Computed values

V_O plus 2 N replacing 2 neighboring O, near the a-HfO$_2$/a-In$_3$GaZn$_2$O$_8$ heterointerface, a-In$_3$GaZn$_2$O$_8$ side of interface 1, d = 0.5 Å; HSE06 (remark: one site in one model; one charge is only metastable; the glass itself may hold the carrier; involves a charge at which two N have bonded as N2 or its anion; the defect moves or rebonds away from this site; this method missed its lab check); defect level (+5/-2) above E$_V$ of a-In$_3$GaZn$_2$O$_8$: 2.34 eV
an O vacancy with added S near the interface of amorphous Al2O3 on amorphous In3GaZn2O8, 0.4 Å into the amorphous Al2O3 from interface 1; TASK (remark: one site in one model; a metastable level in HSE06; the glass itself may hold the carrier; the same calculation in HSE06 missed its lab check); defect level (+1/0) above E$_V$ of a-In$_3$GaZn$_2$O$_8$: 0.30 eV